Task: estimate the r2SCAN result for Ba3 N2 O12 Si6 (P$\bar{3}$, No. 147).
Answer: formation energy per atom -2.93 eV per atom

In the lab, Li2HfO3 (C2/c) shows a formation enthalpy of -1774 kJ/mol (monoclinic, 298 K).
Task: estimate the r2SCAN result for lithium hafnium oxide (Li$_{2}$HfO$_{3}$) (C2/c, No. 15).
Answer: formation energy per atom -3.01 eV per atom

Q: What does r2SCAN give for strontium lanthanum hydride (SrLaH$_{5}$) (P4/mmm, No. 123)?
A: The formation energy per atom is -0.64 eV per atom.

Experimentally, HfOs (Pm-3m) has a formation enthalpy of -93.4 kJ/mol, or -0.484 eV/atom.
Q: What does r2SCAN give for intermetallic HfOs (Pm$\bar{3}$m, No. 221)?
A: The formation energy per atom is -0.80 eV per atom.

Q: What does r2SCAN+rVV10 give for 2H-TaTe2 (P63/mmc)?
A: The formation energy per atom is -0.41 eV per atom.

Q: What does r2SCAN give for Cu8 S7 Se2 Sn2 (P1, No. 1)?
A: The formation energy per atom is -0.35 eV per atom.

Q: What does r2SCAN give for B1 O4 V1 (P3, No. 143)?
A: The formation energy per atom is -2.44 eV per atom.

Measurements on CaO2 (I4/mmm) find a formation enthalpy of -661 kJ/mol, or -2.28 eV/atom (298 K).
Q: What does r2SCAN give for calcium oxide (CaO$_{2}$) (I4/mmm, No. 139)?
A: The formation energy per atom is -2.08 eV per atom.

Q: What does PBE give for L12 LiAu$_{3}$?
A: The formation energy per atom is -0.37 eV per atom.

Q: What does r2SCAN give for Ag1 As1 Ge3 Rh6 (P$\bar{6}$m2, No. 187)?
A: The formation energy per atom is -0.45 eV per atom.

Task: estimate the PBEsol result for intermetallic LaNi$_{3}$Zn$_{2}$ (P6/mmm, No. 191).
Answer: formation energy per atom -0.35 eV per atom

Task: estimate the PBE result for intermetallic CaPb$_{3}$ (Pm$\bar{3}$m, No. 221).
Answer: formation energy per atom -0.33 eV per atom

Q: What does r2SCAN+rVV10 give for O5 Pb2 Te1 (C2/c, No. 15)?
A: The formation energy per atom is -1.32 eV per atom.

Task: estimate the r2SCAN result for gadolinium phosphide (Gd$_{5}$P$_{7}$) (C2/m, No. 12).
Answer: formation energy per atom -1.39 eV per atom

Task: estimate the r2SCAN+rVV10 result for lanthanum gold carbide (LaAuC) (C2/m, No. 12).
Answer: formation energy per atom -0.50 eV per atom

Q: What does r2SCAN give for intermetallic LaRhPb (P$\bar{6}$2m, No. 189)?
A: The formation energy per atom is -0.77 eV per atom.